Simulation summary

crystal & symmetry & case & method & calculated band gap E_g [eV] & lab value \\
\hline
stannite Cu2CdSnS4 & I-42m & +1.2% uniaxial strain along [001] & DFT-PBEsol & 0.00 & unstrained Cu2CdSnS4 (tetragonal, I-42m): band gap 1.39 eV \\